DFT results

1. rubidium oxide Rb2O (P6_3/mmc): GGA-PBEsol ρ_calc 2.876 g/cc, mean nearest-neighbour distance 2.728 angstrom, lattice parameter along the a axis 4.148 angstrom, minimum distance from Rb to any other atom 2.728 angstrom [experiment: Rb2O (Fm-3m): density 4 g/cm³]
2. Sr2Pb3GeSb3As (Cm): r²SCAN ρ_calc 6.696 g/cc, mean nearest-neighbour distance 2.939 angstrom, lattice parameter along the a axis 19.11 angstrom, cell parameter along the b axis 4.446 angstrom, cell length c 7.712 angstrom, cell angle beta (conventional cell) 97.64 degrees
3. Sr8Co3Ru (Pm-3m): GGA-PBEsol ρ_calc 4.376 g/cc, mean nearest-neighbour distance 3.093 angstrom, lattice parameter along the a axis 7.189 angstrom, average distance from the Co site to its 8 nearest neighbors 3.123 angstrom
4. half-Heusler ScAuSn (F-43m), uniaxial strain ε = -1% along [001]: r²SCAN ρ_calc 8.873 g/cc, mean nearest-neighbour distance 2.799 angstrom, shortest bond length from Au to its first coordination sphere 2.799 angstrom, d_max from Au to its first coordination shell 2.799 angstrom, mean lateral strain ε_lat 0.336 %
5. titanium cobalt antimonide TiCoSb (P4/nmm): r²SCAN ρ_calc 7.807 g/cc, mean nearest-neighbour distance 2.607 angstrom, lattice parameter along the a axis 3.950 angstrom, cell length c 6.232 angstrom, average distance from the Co site to its 12 nearest neighbors 2.680 angstrom
6. Cs2K2Na3LiTe4 (Fmm2): r²SCAN ρ_calc 3.470 g/cc, mean nearest-neighbour distance 3.275 angstrom, lattice parameter along the a axis 10.32 angstrom, cell parameter along the b axis 10.34 angstrom, cell length c 16.68 angstrom, average distance from Na to its 4 nearest neighbors 3.115 angstrom
7. Mg2PtZn3 (R-3m): r²SCAN ρ_calc 7.663 g/cc, mean nearest-neighbour distance 2.688 angstrom, lattice parameter along the a axis 5.067 angstrom, cell length c 12.86 angstrom, average distance from the Pt site to its 6 nearest neighbors 2.595 angstrom
8. BeZnGe2Sb4 (I-4): r²SCAN ρ_calc 5.454 g/cc, mean nearest-neighbour distance 2.532 angstrom, lattice parameter along the a axis 5.988 angstrom, cell length c 12.00 angstrom, average distance from the Sb site to its 4 nearest neighbors 2.597 angstrom
9. Cd2Si2PSb3 (C2): HSE ρ_calc 5.074 g/cc, mean nearest-neighbour distance 2.471 angstrom, lattice parameter along the a axis 12.98 angstrom, cell parameter along the b axis 6.230 angstrom, cell length c 6.131 angstrom, cell angle beta (conventional cell) 116.6 degrees
10. Mg2Cd3S5 (R3m): r²SCAN ρ_calc 3.734 g/cc, mean nearest-neighbour distance 2.487 angstrom, lattice parameter along the a axis 4.097 angstrom, cell length c 50.13 angstrom, average distance from the S site to its 4 nearest neighbors 2.509 angstrom
11. Sc-Hf-Cu compound ScHf2Cu3 (P4/mmm): r²SCAN ρ_calc 9.750 g/cc, mean nearest-neighbour distance 2.776 angstrom, lattice parameter along the a axis 3.207 angstrom, cell length c 9.814 angstrom, average distance from the Cu site to its 14 nearest neighbors 2.981 angstrom
12. BiGa3Se6 (Pm): r²SCAN+D3(BJ) ρ_calc 5.777 g/cc, mean nearest-neighbour distance 2.449 angstrom, lattice parameter along the a axis 6.842 angstrom, cell parameter along the b axis 3.880 angstrom, cell length c 9.953 angstrom, cell angle beta (conventional cell) 104.0 degrees
13. MgZnS2 (I-42d): r²SCAN ρ_calc 3.035 g/cc, mean nearest-neighbour distance 2.368 angstrom, lattice parameter along the a axis 5.533 angstrom, cell length c 10.99 angstrom, minimum distance from Zn to any other atom 2.344 angstrom
14. Cd4Al2AsPN8 (Pm): r²SCAN ρ_calc 6.004 g/cc, mean nearest-neighbour distance 1.870 angstrom, lattice parameter along the a axis 5.360 angstrom, cell parameter along the b axis 6.221 angstrom, cell length c 5.985 angstrom, cell angle beta (conventional cell) 90.02 degrees
15. Nb-Ir-Pt compound Nb2Ir3Pt3 (Fmmm): r²SCAN ρ_calc 18.38 g/cc, mean nearest-neighbour distance 2.765 angstrom, lattice parameter along the a axis 7.763 angstrom, cell parameter along the b axis 7.879 angstrom, cell length c 7.961 angstrom, average distance from Ir to its 12 nearest neighbors 2.782 angstrom
16. Ba2CaSnSe3S (Pm): r²SCAN ρ_calc 4.710 g/cc, mean nearest-neighbour distance 3.010 angstrom, lattice parameter along the a axis 7.654 angstrom, cell parameter along the b axis 4.423 angstrom, cell length c 7.758 angstrom, cell angle beta (conventional cell) 109.5 degrees
17. Ag-Cu-Pt compound AgCu2Pt (I-4m2): r²SCAN ρ_calc 12.79 g/cc, mean nearest-neighbour distance 2.673 angstrom, lattice parameter along the a axis 3.780 angstrom, cell length c 7.814 angstrom, average distance from the Pt site to its 12 nearest neighbors 2.703 angstrom
18. W-Mo compound WMo3 (P4/nmm): r²SCAN ρ_calc 12.46 g/cc, mean nearest-neighbour distance 2.732 angstrom, lattice parameter along the a axis 3.156 angstrom, cell length c 12.62 angstrom, average distance from the W site to its 8 nearest neighbors 2.734 angstrom
19. sodium silver zirconium selenide NaAg3ZrSe4 (P-43m): r²SCAN ρ_calc 4.970 g/cc, mean nearest-neighbour distance 2.639 angstrom, lattice parameter along the a axis 6.315 angstrom, average distance from the Zr site to its 4 nearest neighbors 2.559 angstrom
20. magnesium vanadium tantalum nitride Mg2VTaN4 (P2/m): r²SCAN ρ_calc 6.978 g/cc, mean nearest-neighbour distance 2.126 angstrom, lattice parameter along the a axis 5.237 angstrom, cell parameter along the b axis 3.031 angstrom, cell length c 5.350 angstrom, cell angle beta (conventional cell) 109.5 degrees
21. barium arsenide Ba3As2 (P-3m1): GGA-PBEsol ρ_calc 5.133 g/cc, mean nearest-neighbour distance 3.300 angstrom, lattice parameter along the a axis 5.529 angstrom, mean first-shell distance at the Ba site 3.502 angstrom [experiment: Ba3As2 (phase not stated): density 4.1 g/cm³ (288 K)]
22. HfZrO4 (Pmn21): r²SCAN ρ_calc 9.226 g/cc, mean nearest-neighbour distance 2.142 angstrom, lattice parameter along the a axis 3.333 angstrom, cell parameter along the b axis 5.558 angstrom, cell length c 6.484 angstrom, average distance from Hf to its 9 nearest neighbors 2.269 angstrom
23. Hf-Al-Pb compound Hf4AlPb (I422): r²SCAN ρ_calc 12.19 g/cc, mean nearest-neighbour distance 2.845 angstrom, average distance from Pb to its 10 nearest neighbors 2.910 angstrom, average distance from Al to its 10 nearest neighbors 2.910 angstrom
24. Ta-Ni-Ga compound TaNiGa (F-43m), under biaxial strain of +1% in the (001) plane: HSE ρ_calc 10.98 g/cc, mean nearest-neighbour distance 2.477 angstrom, shortest bond length from Ga to its first coordination sphere 2.477 angstrom, d_max from Ga to its first coordination shell 2.477 angstrom, strain perpendicular to the (001) plane -0.757 %